With r2SCAN ΔSCF on r2SCAN+rVV10 geometries, we obtain for a surface O atom (bonded to Si, and to Si of the adsorbate; 0.3 Å below the adsorbate-free surface's top heavy atom) beside the adsorbed product of the step O-Si(nPr)(OMe)2* + H2O → O-Si(OH)(OMe)2* + C3H8 (earlier: Si(nPr)(OMe)3 binds at O-H and loses OMe as MeOH) on α-cristobalite SiO₂(101) surface with 4.9 single silanol groups per nm² (coverage 0.61 per nm²) (remark: its lab check passed, but had no case like this; the product may have lower forms) an O 1s binding energy (referenced to the vacuum level of the adsorbate-free surface, calibrated to one measured line) of 538.00 eV, an O 1s binding energy shift relative to the substrate peak of 0.03 eV, an initial-state O 1s chemical shift referenced to the substrate signal of 0.00 eV and a relaxation contribution to the O 1s chemical shift with respect to the substrate peak of 0.03 eV.
With PBEsol ΔSCF on r2SCAN+rVV10 geometries, we obtain for an O atom (bonded to C and Si, and to Hf of the surface) of intact adsorbed SiMe3(OMe) on hydroxylated monoclinic HfO₂ (-111) facet with 2.3 terminal OH and 2.3 μ-OH groups per nm² (coverage 0.76 per nm²) (remark: its lab check passed, but had no case like this; at best metastable, as a reacted form is lower) an O 1s binding energy (referenced to the vacuum level of the adsorbate-free surface, calibrated to one measured line) of 538.15 eV and an O 1s binding energy shift relative to the substrate peak of 2.80 eV.